Relaxed structures from a DFT study of SiH3 adsorbed on Ir(111) precovered with 1.9 hfac per nm²

They can include metastable forms and reference structures, such as a clean host or a free molecule. Learned potentials proposed many of the starting structures, and made any amorphous part.

A slab (C15F18H6Ir150O6Si), relaxed in rev-vdW-DF2 with the first 100 atoms held:
196
Lattice="13.643 0 0 -6.8215 11.8152 0 0 0 30" pbc="T T F"
Ir 1.364 0.788 6
Ir 4.093 0.788 6
Ir 6.821 0.788 6
Ir 9.55 0.788 6
Ir 12.279 0.788 6
Ir 0 3.151 6
Ir 2.729 3.151 6
Ir 5.457 3.151 6
Ir 8.186 3.151 6
Ir 10.914 3.151 6
Ir -1.364 5.514 6
Ir 1.364 5.514 6
Ir 4.093 5.514 6
Ir 6.822 5.514 6
Ir 9.55 5.514 6
Ir -2.729 7.877 6
Ir 0 7.877 6
Ir 2.729 7.877 6
Ir 5.457 7.877 6
Ir 8.186 7.877 6
Ir -4.093 10.24 6
Ir -1.364 10.24 6
Ir 1.364 10.24 6
Ir 4.093 10.24 6
Ir 6.822 10.24 6
Ir 0 0 8.228
Ir 2.729 0 8.228
Ir 5.457 0 8.228
Ir 8.186 0 8.228
Ir 10.914 0 8.228
Ir -1.364 2.363 8.228
Ir 1.364 2.363 8.228
Ir 4.093 2.363 8.228
Ir 6.822 2.363 8.228
Ir 9.55 2.363 8.228
Ir -2.729 4.726 8.228
Ir 0 4.726 8.228
Ir 2.729 4.726 8.228
Ir 5.457 4.726 8.228
Ir 8.186 4.726 8.228
Ir -4.093 7.089 8.228
Ir -1.364 7.089 8.228
Ir 1.364 7.089 8.228
Ir 4.093 7.089 8.228
Ir 6.821 7.089 8.228
Ir -5.457 9.452 8.228
Ir -2.729 9.452 8.228
Ir 0 9.452 8.228
Ir 2.729 9.452 8.228
Ir 5.457 9.452 8.228
Ir 0 1.575 10.456
Ir 2.729 1.575 10.456
Ir 5.457 1.575 10.456
Ir 8.186 1.575 10.456
Ir 10.914 1.575 10.456
Ir -1.364 3.938 10.456
Ir 1.364 3.938 10.456
Ir 4.093 3.938 10.456
Ir 6.822 3.938 10.456
Ir 9.55 3.938 10.456
Ir -2.729 6.301 10.456
Ir 0 6.301 10.456
Ir 2.729 6.301 10.456
Ir 5.457 6.301 10.456
Ir 8.186 6.301 10.456
Ir -4.093 8.665 10.456
Ir -1.364 8.665 10.456
Ir 1.364 8.665 10.456
Ir 4.093 8.665 10.456
Ir 6.821 8.665 10.456
Ir -5.457 11.027 10.456
Ir -2.729 11.027 10.456
Ir 0 11.027 10.456
Ir 2.729 11.027 10.456
Ir 5.457 11.027 10.456
Ir 1.364 0.788 12.684
Ir 4.093 0.788 12.684
Ir 6.821 0.788 12.684
Ir 9.55 0.788 12.684
Ir 12.279 0.788 12.684
Ir 0 3.151 12.684
Ir 2.729 3.151 12.684
Ir 5.457 3.151 12.684
Ir 8.186 3.151 12.684
Ir 10.914 3.151 12.684
Ir -1.364 5.514 12.684
Ir 1.364 5.514 12.684
Ir 4.093 5.514 12.684
Ir 6.822 5.514 12.684
Ir 9.55 5.514 12.684
Ir -2.729 7.877 12.684
Ir 0 7.877 12.684
Ir 2.729 7.877 12.684
Ir 5.457 7.877 12.684
Ir 8.186 7.877 12.684
Ir -4.093 10.24 12.684
Ir -1.364 10.24 12.684
Ir 1.364 10.24 12.684
Ir 4.093 10.24 12.684
Ir 6.822 10.24 12.684
Ir 2.733 -0.001 14.886
Ir 13.636 0 14.88
Ir -1.345 2.374 14.945
Ir 1.369 2.368 14.9
Ir 4.091 2.392 14.909
Ir 6.822 2.368 14.876
Ir 9.562 2.362 14.879
Ir -2.722 4.72 14.914
Ir 0.021 4.71 14.938
Ir 2.726 4.716 14.901
Ir 5.448 4.732 14.94
Ir 8.182 4.746 14.889
Ir -4.09 7.087 14.91
Ir -1.362 7.087 14.901
Ir 1.359 7.09 14.899
Ir 4.102 7.077 14.899
Ir 6.825 7.089 14.937
Ir 5.461 9.443 14.889
Ir -2.716 9.453 14.883
Ir -0.006 9.462 14.899
Ir 2.7 9.456 14.931
Ir -1.353 11.812 14.907
Ir 1.356 11.81 14.899
Ir 4.055 11.801 14.927
Ir -5.46 9.477 14.954
Ir 8.183 1.616 17.049
Ir 2.736 6.301 17.044
Ir 4.085 8.654 17.044
Ir -2.735 11.005 17.048
Ir 5.417 10.996 17.047
Ir -0.055 1.509 17.078
Ir 2.779 1.53 17.099
Ir 10.892 1.538 17.066
Ir 5.462 1.587 17.055
Ir 4.105 3.922 17.133
Ir 6.841 3.907 17.059
Ir 9.521 3.921 17.121
Ir -2.72 6.339 17.077
Ir 0.011 6.271 17.059
Ir 8.21 6.303 17.113
Ir 1.372 8.589 17.085
Ir -4.055 8.675 17.069
Ir 6.825 8.671 17.137
Ir -5.486 11.037 17.128
Ir 5.459 6.311 17.191
Ir -1.361 8.655 17.2
Ir 2.701 10.999 17.161
Ir -0.039 11.105 17.244
Ir -1.351 3.93 17.254
Ir 1.38 3.903 17.334
O 0.844 0.618 18.82
H -1.005 4.089 18.835
C 1.98 1.462 19.03
O 0.818 8.284 19.015
Si 10.733 3.848 19.125
O 3.713 3.977 19.131
C -0.41 8.888 19.136
O 2.147 10.815 19.145
O 8.093 6.069 19.243
O 6.521 8.698 19.248
C -0.331 10.376 19.241
C 1.51 2.872 19.253
C 2.384 4.013 19.321
C 0.873 11.186 19.29
C 5.688 6.42 19.357
C 6.979 5.8 19.741
H -1.199 10.839 19.72
H 0.577 2.95 19.822
C 5.781 7.838 19.773
F 8.526 1.527 19.946
H 4.861 5.907 19.858
H 10.859 2.612 19.961
H 10.687 5.018 20.049
F 2.523 6.305 19.992
F -3.656 11.43 20.024
C 7.585 0.593 20.223
C 2.745 0.891 20.232
F 6.381 1.2 20.194
F -1.381 6.947 20.168
C 2.006 5.098 20.333
C -1.2 8.276 20.306
F -2.42 8.849 20.439
F 0.675 5.241 20.488
F 3.803 8.874 20.527
F 3.819 1.631 20.553
F 8.089 4.112 21.019
C 7.012 4.914 21.011
C 4.955 8.338 20.986
F 5.91 4.157 21.119
F 1.929 0.863 21.319
F 7.802 0.174 21.492
F 2.528 4.77 21.54
F -0.531 8.473 21.471
F 5.628 9.281 21.662
F 4.651 7.335 21.831
F 7.084 5.726 22.096

A slab (C15F18H6Ir150O6Si), relaxed in rev-vdW-DF2 with the first 100 atoms held:
196
Lattice="13.643 0 0 -6.8215 11.8152 0 0 0 30" pbc="T T F"
Ir 1.364 0.788 6
Ir 4.093 0.788 6
Ir 6.821 0.788 6
Ir 9.55 0.788 6
Ir 12.279 0.788 6
Ir 0 3.151 6
Ir 2.729 3.151 6
Ir 5.457 3.151 6
Ir 8.186 3.151 6
Ir 10.914 3.151 6
Ir -1.364 5.514 6
Ir 1.364 5.514 6
Ir 4.093 5.514 6
Ir 6.822 5.514 6
Ir 9.55 5.514 6
Ir -2.729 7.877 6
Ir 0 7.877 6
Ir 2.729 7.877 6
Ir 5.457 7.877 6
Ir 8.186 7.877 6
Ir -4.093 10.24 6
Ir -1.364 10.24 6
Ir 1.364 10.24 6
Ir 4.093 10.24 6
Ir 6.822 10.24 6
Ir 0 0 8.228
Ir 2.729 0 8.228
Ir 5.457 0 8.228
Ir 8.186 0 8.228
Ir 10.914 0 8.228
Ir -1.364 2.363 8.228
Ir 1.364 2.363 8.228
Ir 4.093 2.363 8.228
Ir 6.822 2.363 8.228
Ir 9.55 2.363 8.228
Ir -2.729 4.726 8.228
Ir 0 4.726 8.228
Ir 2.729 4.726 8.228
Ir 5.457 4.726 8.228
Ir 8.186 4.726 8.228
Ir -4.093 7.089 8.228
Ir -1.364 7.089 8.228
Ir 1.364 7.089 8.228
Ir 4.093 7.089 8.228
Ir 6.821 7.089 8.228
Ir -5.457 9.452 8.228
Ir -2.729 9.452 8.228
Ir 0 9.452 8.228
Ir 2.729 9.452 8.228
Ir 5.457 9.452 8.228
Ir 0 1.575 10.456
Ir 2.729 1.575 10.456
Ir 5.457 1.575 10.456
Ir 8.186 1.575 10.456
Ir 10.914 1.575 10.456
Ir -1.364 3.938 10.456
Ir 1.364 3.938 10.456
Ir 4.093 3.938 10.456
Ir 6.822 3.938 10.456
Ir 9.55 3.938 10.456
Ir -2.729 6.301 10.456
Ir 0 6.301 10.456
Ir 2.729 6.301 10.456
Ir 5.457 6.301 10.456
Ir 8.186 6.301 10.456
Ir -4.093 8.665 10.456
Ir -1.364 8.665 10.456
Ir 1.364 8.665 10.456
Ir 4.093 8.665 10.456
Ir 6.821 8.665 10.456
Ir -5.457 11.027 10.456
Ir -2.729 11.027 10.456
Ir 0 11.027 10.456
Ir 2.729 11.027 10.456
Ir 5.457 11.027 10.456
Ir 1.364 0.788 12.684
Ir 4.093 0.788 12.684
Ir 6.821 0.788 12.684
Ir 9.55 0.788 12.684
Ir 12.279 0.788 12.684
Ir 0 3.151 12.684
Ir 2.729 3.151 12.684
Ir 5.457 3.151 12.684
Ir 8.186 3.151 12.684
Ir 10.914 3.151 12.684
Ir -1.364 5.514 12.684
Ir 1.364 5.514 12.684
Ir 4.093 5.514 12.684
Ir 6.822 5.514 12.684
Ir 9.55 5.514 12.684
Ir -2.729 7.877 12.684
Ir 0 7.877 12.684
Ir 2.729 7.877 12.684
Ir 5.457 7.877 12.684
Ir 8.186 7.877 12.684
Ir -4.093 10.24 12.684
Ir -1.364 10.24 12.684
Ir 1.364 10.24 12.684
Ir 4.093 10.24 12.684
Ir 6.822 10.24 12.684
Ir 0.013 0.01 14.918
Ir 2.733 0.008 14.902
Ir 8.178 -0.001 14.909
Ir 10.92 0.001 14.896
Ir 1.361 2.357 14.907
Ir 4.091 2.376 14.93
Ir 6.828 2.386 14.915
Ir 9.565 2.363 14.903
Ir 12.278 2.357 14.939
Ir -2.718 4.709 14.905
Ir 0.002 4.735 14.916
Ir 2.742 4.718 14.919
Ir 5.462 4.724 14.905
Ir 8.165 4.739 14.911
Ir -1.352 7.082 14.904
Ir 1.357 7.091 14.917
Ir 4.091 7.092 14.882
Ir 6.821 7.081 14.868
Ir 9.552 7.08 14.891
Ir 0.003 9.439 14.897
Ir 2.724 9.447 14.895
Ir 5.485 9.447 14.927
Ir -5.454 9.464 14.907
Ir -2.717 9.461 14.911
Ir -1.363 11.803 14.935
Ir 5.472 1.567 17.044
Ir 1.389 3.953 17.046
Ir -2.739 6.317 17.049
Ir -4.067 8.643 17.033
Ir 0.014 1.54 17.12
Ir 2.723 1.585 17.146
Ir 8.181 1.581 17.064
Ir 9.522 3.955 17.114
Ir 0.032 6.299 17.129
Ir 2.742 6.332 17.068
Ir 5.408 6.313 17.103
Ir 8.213 6.316 17.079
Ir -1.366 8.634 17.142
Ir 6.806 8.627 17.134
Ir 4.081 8.668 17.062
Ir -2.713 10.994 17.099
Ir 2.754 11.018 17.055
Ir 5.485 10.987 17.07
Ir 0.041 11.058 17.098
Ir 4.087 3.938 17.152
Ir -1.315 3.968 17.234
Ir 1.38 8.693 17.213
Ir -5.422 11.005 17.191
Ir 10.909 1.487 17.295
Ir 6.819 3.937 17.337
H 11.009 0.889 18.783
H -0.868 4.074 18.776
O 7.371 7.182 18.831
Si 10.809 3.213 18.879
C 6.228 6.348 19.033
O 0.397 10.699 19.037
O -3.227 10.839 19.045
C 0.6 9.339 19.117
C -4.505 11.35 19.113
C 2.461 1.083 19.23
O 0.158 1.779 19.232
O 4.502 3.813 19.152
O -0.244 6.332 19.234
C -0.807 8.675 19.227
C 5.836 3.784 19.319
C 6.702 4.936 19.259
C 1.317 1.806 19.727
C -0.836 7.32 19.734
H 3.373 1.318 19.791
H 7.649 4.86 19.806
H -1.485 9.345 19.776
F 5.717 1.469 19.947
F 5.179 8.246 20.065
C 5.43 6.925 20.215
F 2.692 9.78 20.195
C 6.257 2.668 20.287
C 1.533 9.099 20.322
F -5.088 9.344 20.277
C -5.214 10.682 20.311
F 7.599 2.505 20.362
H 10.869 3.202 20.366
F 4.258 6.291 20.393
F 7.108 10.98 20.366
F 1.533 4.028 20.495
F 1.831 7.791 20.493
F -3.01 7.059 20.606
C 1.448 2.75 20.947
C -1.702 7.002 20.976
F -1.456 5.769 21.448
F 6.151 6.784 21.36
F 5.811 2.967 21.527
F 0.938 9.527 21.465
F -4.663 11.117 21.479
F 2.537 2.491 21.685
F 0.36 2.658 21.735
F -1.507 7.892 21.961

A slab (C15F18H6Ir150O6Si), relaxed in rev-vdW-DF2 with the first 100 atoms held:
196
Lattice="13.643 0 0 -6.8215 11.8152 0 0 0 30" pbc="T T F"
Ir 1.364 0.788 6
Ir 4.093 0.788 6
Ir 6.821 0.788 6
Ir 9.55 0.788 6
Ir 12.279 0.788 6
Ir 0 3.151 6
Ir 2.729 3.151 6
Ir 5.457 3.151 6
Ir 8.186 3.151 6
Ir 10.914 3.151 6
Ir -1.364 5.514 6
Ir 1.364 5.514 6
Ir 4.093 5.514 6
Ir 6.822 5.514 6
Ir 9.55 5.514 6
Ir -2.729 7.877 6
Ir 0 7.877 6
Ir 2.729 7.877 6
Ir 5.457 7.877 6
Ir 8.186 7.877 6
Ir -4.093 10.24 6
Ir -1.364 10.24 6
Ir 1.364 10.24 6
Ir 4.093 10.24 6
Ir 6.822 10.24 6
Ir 0 0 8.228
Ir 2.729 0 8.228
Ir 5.457 0 8.228
Ir 8.186 0 8.228
Ir 10.914 0 8.228
Ir -1.364 2.363 8.228
Ir 1.364 2.363 8.228
Ir 4.093 2.363 8.228
Ir 6.822 2.363 8.228
Ir 9.55 2.363 8.228
Ir -2.729 4.726 8.228
Ir 0 4.726 8.228
Ir 2.729 4.726 8.228
Ir 5.457 4.726 8.228
Ir 8.186 4.726 8.228
Ir -4.093 7.089 8.228
Ir -1.364 7.089 8.228
Ir 1.364 7.089 8.228
Ir 4.093 7.089 8.228
Ir 6.821 7.089 8.228
Ir -5.457 9.452 8.228
Ir -2.729 9.452 8.228
Ir 0 9.452 8.228
Ir 2.729 9.452 8.228
Ir 5.457 9.452 8.228
Ir 0 1.575 10.456
Ir 2.729 1.575 10.456
Ir 5.457 1.575 10.456
Ir 8.186 1.575 10.456
Ir 10.914 1.575 10.456
Ir -1.364 3.938 10.456
Ir 1.364 3.938 10.456
Ir 4.093 3.938 10.456
Ir 6.822 3.938 10.456
Ir 9.55 3.938 10.456
Ir -2.729 6.301 10.456
Ir 0 6.301 10.456
Ir 2.729 6.301 10.456
Ir 5.457 6.301 10.456
Ir 8.186 6.301 10.456
Ir -4.093 8.665 10.456
Ir -1.364 8.665 10.456
Ir 1.364 8.665 10.456
Ir 4.093 8.665 10.456
Ir 6.821 8.665 10.456
Ir -5.457 11.027 10.456
Ir -2.729 11.027 10.456
Ir 0 11.027 10.456
Ir 2.729 11.027 10.456
Ir 5.457 11.027 10.456
Ir 1.364 0.788 12.684
Ir 4.093 0.788 12.684
Ir 6.821 0.788 12.684
Ir 9.55 0.788 12.684
Ir 12.279 0.788 12.684
Ir 0 3.151 12.684
Ir 2.729 3.151 12.684
Ir 5.457 3.151 12.684
Ir 8.186 3.151 12.684
Ir 10.914 3.151 12.684
Ir -1.364 5.514 12.684
Ir 1.364 5.514 12.684
Ir 4.093 5.514 12.684
Ir 6.822 5.514 12.684
Ir 9.55 5.514 12.684
Ir -2.729 7.877 12.684
Ir 0 7.877 12.684
Ir 2.729 7.877 12.684
Ir 5.457 7.877 12.684
Ir 8.186 7.877 12.684
Ir -4.093 10.24 12.684
Ir -1.364 10.24 12.684
Ir 1.364 10.24 12.684
Ir 4.093 10.24 12.684
Ir 6.822 10.24 12.684
Ir 2.713 0.008 14.915
Ir 5.458 0.018 14.897
Ir 8.192 0.005 14.885
Ir 10.918 0.015 14.93
Ir 1.363 2.342 14.942
Ir 4.101 2.374 14.904
Ir 6.814 2.381 14.909
Ir 9.556 2.355 14.917
Ir -2.706 4.711 14.915
Ir 0.002 4.721 14.916
Ir 2.74 4.716 14.9
Ir 5.463 4.716 14.898
Ir 8.188 4.714 14.911
Ir -4.079 7.083 14.885
Ir -1.355 7.075 14.903
Ir 1.352 7.076 14.909
Ir 4.089 7.089 14.877
Ir 6.825 7.1 14.915
Ir -2.718 9.448 14.904
Ir -0.02 9.445 14.924
Ir 2.715 9.462 14.882
Ir 5.461 9.455 14.904
Ir 8.173 9.455 14.919
Ir 6.808 11.809 14.908
Ir -1.35 2.362 14.957
Ir 5.437 6.321 17.045
Ir 4.05 8.643 17.049
Ir -2.735 11.015 17.046
Ir 0.039 1.579 17.126
Ir 2.752 1.56 17.096
Ir 8.158 1.551 17.128
Ir -1.373 3.948 17.128
Ir 6.856 3.949 17.116
Ir 1.407 3.959 17.052
Ir 9.559 3.981 17.071
Ir 2.743 6.31 17.075
Ir 8.209 6.301 17.055
Ir 6.829 8.625 17.134
Ir -4.108 8.685 17.053
Ir -1.377 8.7 17.12
Ir 1.371 8.667 17.072
Ir 0 11.033 17.073
Ir 2.703 10.985 17.071
Ir 5.425 10.978 17.14
Ir 5.474 1.562 17.169
Ir 4.109 3.981 17.173
Ir -2.736 6.324 17.164
Ir 0.032 6.304 17.18
Ir -5.474 11.022 17.2
Ir 10.927 1.558 17.252
H 11.344 1.666 18.815
O 3.332 1.385 19.012
O -1.925 8.313 19.027
O 0.362 1.141 19.067
Si 9.379 1.586 19.126
C 4.605 1.897 19.097
C -2.058 6.936 19.095
C -6.26 11.602 19.143
C 4.459 3.443 19.24
O -1.033 3.973 19.212
O 6.744 4.224 19.196
O 6.502 8.601 19.232
C 5.964 10.948 19.211
C -0.635 6.358 19.253
C 5.615 4.162 19.741
C -0.445 4.995 19.672
C 5.909 9.596 19.722
H 3.563 3.652 19.84
H -0.012 7.062 19.817
H 5.311 11.616 19.787
H 9.445 0.399 20.039
H 9.371 2.817 19.978
F -4.201 10.66 20.091
F -1.387 11.681 20.085
F -4.188 7.272 20.152
C 5.302 1.193 20.284
C -3.011 6.62 20.268
F 10.363 5.296 20.369
C -5.359 11.274 20.403
F 6.547 1.699 20.519
F 3.861 8.72 20.496
F 1.2 3.544 20.616
C 0.532 4.691 20.833
F 4.468 5.854 20.908
C 5.02 9.271 20.949
F 1.439 5.679 20.995
F 1.734 0.562 21.109
C 5.474 4.957 21.058
F -6.009 10.422 21.262
F 4.589 1.365 21.419
F 6.596 5.612 21.368
F -2.447 7.004 21.442
F 4.699 10.374 21.653
F 5.615 8.398 21.768
F -0.169 4.567 21.981
F 5.151 4.136 22.078

A slab (C15F18H6Ir150O6Si), relaxed in rev-vdW-DF2 with the first 100 atoms held:
196
Lattice="13.643 0 0 -6.8215 11.8152 0 0 0 30" pbc="T T F"
Ir 1.364 0.788 6
Ir 4.093 0.788 6
Ir 6.821 0.788 6
Ir 9.55 0.788 6
Ir 12.279 0.788 6
Ir 0 3.151 6
Ir 2.729 3.151 6
Ir 5.457 3.151 6
Ir 8.186 3.151 6
Ir 10.914 3.151 6
Ir -1.364 5.514 6
Ir 1.364 5.514 6
Ir 4.093 5.514 6
Ir 6.822 5.514 6
Ir 9.55 5.514 6
Ir -2.729 7.877 6
Ir 0 7.877 6
Ir 2.729 7.877 6
Ir 5.457 7.877 6
Ir 8.186 7.877 6
Ir -4.093 10.24 6
Ir -1.364 10.24 6
Ir 1.364 10.24 6
Ir 4.093 10.24 6
Ir 6.822 10.24 6
Ir 0 0 8.228
Ir 2.729 0 8.228
Ir 5.457 0 8.228
Ir 8.186 0 8.228
Ir 10.914 0 8.228
Ir -1.364 2.363 8.228
Ir 1.364 2.363 8.228
Ir 4.093 2.363 8.228
Ir 6.822 2.363 8.228
Ir 9.55 2.363 8.228
Ir -2.729 4.726 8.228
Ir 0 4.726 8.228
Ir 2.729 4.726 8.228
Ir 5.457 4.726 8.228
Ir 8.186 4.726 8.228
Ir -4.093 7.089 8.228
Ir -1.364 7.089 8.228
Ir 1.364 7.089 8.228
Ir 4.093 7.089 8.228
Ir 6.821 7.089 8.228
Ir -5.457 9.452 8.228
Ir -2.729 9.452 8.228
Ir 0 9.452 8.228
Ir 2.729 9.452 8.228
Ir 5.457 9.452 8.228
Ir 0 1.575 10.456
Ir 2.729 1.575 10.456
Ir 5.457 1.575 10.456
Ir 8.186 1.575 10.456
Ir 10.914 1.575 10.456
Ir -1.364 3.938 10.456
Ir 1.364 3.938 10.456
Ir 4.093 3.938 10.456
Ir 6.822 3.938 10.456
Ir 9.55 3.938 10.456
Ir -2.729 6.301 10.456
Ir 0 6.301 10.456
Ir 2.729 6.301 10.456
Ir 5.457 6.301 10.456
Ir 8.186 6.301 10.456
Ir -4.093 8.665 10.456
Ir -1.364 8.665 10.456
Ir 1.364 8.665 10.456
Ir 4.093 8.665 10.456
Ir 6.821 8.665 10.456
Ir -5.457 11.027 10.456
Ir -2.729 11.027 10.456
Ir 0 11.027 10.456
Ir 2.729 11.027 10.456
Ir 5.457 11.027 10.456
Ir 1.364 0.788 12.684
Ir 4.093 0.788 12.684
Ir 6.821 0.788 12.684
Ir 9.55 0.788 12.684
Ir 12.279 0.788 12.684
Ir 0 3.151 12.684
Ir 2.729 3.151 12.684
Ir 5.457 3.151 12.684
Ir 8.186 3.151 12.684
Ir 10.914 3.151 12.684
Ir -1.364 5.514 12.684
Ir 1.364 5.514 12.684
Ir 4.093 5.514 12.684
Ir 6.822 5.514 12.684
Ir 9.55 5.514 12.684
Ir -2.729 7.877 12.684
Ir 0 7.877 12.684
Ir 2.729 7.877 12.684
Ir 5.457 7.877 12.684
Ir 8.186 7.877 12.684
Ir -4.093 10.24 12.684
Ir -1.364 10.24 12.684
Ir 1.364 10.24 12.684
Ir 4.093 10.24 12.684
Ir 6.822 10.24 12.684
Ir 0.015 0.013 14.912
Ir 2.729 0.009 14.907
Ir 10.918 0.004 14.892
Ir 1.366 2.362 14.912
Ir 4.079 2.364 14.921
Ir 6.821 2.369 14.907
Ir 9.567 2.363 14.901
Ir 12.278 2.358 14.938
Ir -2.714 4.711 14.899
Ir 0.008 4.737 14.928
Ir 2.74 4.734 14.931
Ir 5.459 4.73 14.931
Ir 8.167 4.723 14.886
Ir -1.353 7.081 14.909
Ir 1.36 7.094 14.95
Ir 4.091 7.083 14.89
Ir 6.814 7.083 14.896
Ir 9.552 7.084 14.884
Ir -0.004 9.438 14.898
Ir 2.717 9.442 14.905
Ir -5.451 9.463 14.895
Ir -2.719 9.459 14.923
Ir 5.461 9.458 14.89
Ir -1.371 11.8 14.936
Ir 1.353 11.806 14.9
Ir 5.451 1.569 17.048
Ir -4.111 8.619 17.05
Ir 0.013 1.543 17.111
Ir 8.183 1.566 17.056
Ir 1.393 3.933 17.058
Ir 6.848 3.936 17.114
Ir 9.522 3.974 17.112
Ir -2.767 6.315 17.06
Ir 0.02 6.294 17.127
Ir 2.754 6.329 17.11
Ir 8.186 6.303 17.056
Ir -1.374 8.63 17.145
Ir 4.115 8.688 17.052
Ir 6.818 8.657 17.075
Ir -2.722 10.987 17.105
Ir 2.752 11.018 17.052
Ir 5.482 10.992 17.063
Ir 0.033 11.068 17.098
Ir 2.726 1.588 17.184
Ir 4.128 3.924 17.186
Ir -1.314 3.966 17.236
Ir 5.455 6.324 17.191
Ir 1.362 8.715 17.204
Ir -5.433 10.989 17.187
Ir 10.9 1.493 17.283
H 11.012 0.888 18.768
H -0.873 4.07 18.781
Si 10.795 3.214 18.873
O 0.379 10.714 19.033
O -3.24 10.821 19.049
C 4.569 5.986 19.112
O 3.278 6.443 19.056
C 0.591 9.354 19.127
C -4.529 11.298 19.112
O 0.088 1.718 19.212
O 6.787 3.708 19.2
O -0.232 6.334 19.226
C -0.811 8.674 19.227
C 2.397 1.045 19.259
C 4.483 4.416 19.259
C -0.81 7.321 19.742
C 1.209 1.685 19.778
C 5.68 3.784 19.783
H -1.498 9.334 19.78
H 3.282 1.262 19.87
H 3.604 4.198 19.88
F 5.294 8.043 20.119
F -5.195 9.24 20.148
F 2.738 9.654 20.162
C 5.269 6.706 20.287
C -5.226 10.582 20.289
H 10.849 3.204 20.359
C 1.498 9.155 20.365
F 7.121 10.956 20.429
F 6.551 6.285 20.452
F 1.619 7.857 20.719
F 1.466 3.768 20.848
F -2.932 7.177 20.756
F 5.341 1.76 20.931
C -1.611 7.016 21.028
C 1.233 2.451 21.121
C 5.661 3.067 21.153
F -1.42 5.754 21.446
F 4.616 6.454 21.448
F 0.971 9.81 21.43
F -4.599 10.88 21.458
F 6.86 3.11 21.747
F 0.054 2.363 21.754
F 2.202 2.02 21.942
F 4.743 3.583 21.986
F -1.281 7.857 22.023
